Crystal; Symmetry; Theory; Alloy formation enthalpy from the Cm parent compounds Ga6NP2As3 and Al6NP2As3 [meV/atom]
Al5GaNP2As3; Cm, no. 8; GFN1-xTB (tight binding); -9.665